Calculated properties

| Formula | Case | Theory | Remark | Mean bond length of F bound to 3 cations (inside the film) [Å] | Mean Bader charge of F bound to 3 cations (inside the film) [e] |
|---|---|---|---|---|---|
| slab model of the tetragonal HfO2 (100) surface (P42/nmc, free-standing, 8 cation layers) | 3 oxygen per 37 Å² of each face exchanged for 2 fluorine apiece, indices for lattice parameters 3.6, 3.6 and 5.2 Å | r2SCAN+rVV10 | not checked against measurements; it may have no barrier to the lower form; only metastable | 2.31 | -0.81 |